{"formula": "(110) surface of tungsten with a 2×1 superstructure of oxygen in threefold hollows at half-monolayer coverage", "case": "surface W atom (bonded to O and 10 W, and to Zn of the adsorbate; 1.2 Å below the adsorbate-free surface's top heavy atom; one of 2 alike) beside the adsorbed product of the step ZnEt2 → ZnEt* + Et*, adsorption density 0.88 nm⁻²", "xc": "PBEsol ΔSCF on r²SCAN+rVV10 geometries", "remark": "its lab check passed, but had no case like this; the product may have lower forms", "core-level W 4f7/2 binding energy (from the Fermi level, calibrated to one measured line) [eV]": 31.37, "core-level W 4f7/2 binding-energy shift (relative to the substrate's own line) [eV]": -0.02}